Simulation summary

Within r2SCAN+rVV10, Cs2LiAlBr6 (space group Fm-3m, No. 225) is found to have a calculated VBM–CBM gap of 3.08 eV.